DFT results

the strontium lead titanium oxide SrPbTi2O6 (Fm-3m) was studied in GGA-PBEsol, where its formation energy equals -2.84 eV atom⁻¹.

rock-salt ScN (Fm-3m) was studied in GGA-PBEsol (remark: doubtful: it includes the strain energy of another functional's geometry), where its formation energy equals -2.10 eV atom⁻¹. Experimentally, it has a formation enthalpy of -284.5 kJ/mol (single crystal, 298 K).

the tantalum vanadium molybdenum oxide TaV2MoO6 (R3) was studied in GGA-PBEsol (remark: doubtful), where its formation energy equals -2.20 eV atom⁻¹.

the gallium telluride GaTe (I4/mcm) was studied in LDA, where its formation energy equals -0.20 eV atom⁻¹. In experiments on GaTe (C2/m), the formation enthalpy is -78 kJ/mol, or -0.40421 eV/atom (298 K, calorimetry).

the sodium bismuth titanium oxide NaBiTi2O6 (C2/m) was studied in GGA-PBEsol (remark: doubtful: it includes the strain energy of another functional's geometry), where its formation energy equals -2.46 eV atom⁻¹.

the sodium bismuth oxide Na3BiO4 (P2/c) was studied in GGA-PBE, where its formation energy equals -1.39 eV atom⁻¹. When Na3BiO4 (P2/c) is measured, the formation enthalpy is -288 kcal/mol (298 K).

Al6P3Sb2As (C2) was studied in PET-MAD-S 1.6 (machine-learned potential), where its formation energy equals -0.49 eV atom⁻¹.

the silver copper oxide AgCuO2 (C2/m) was studied in SevenNet-l3i5 (machine-learned potential), where its formation energy equals -0.35 eV atom⁻¹.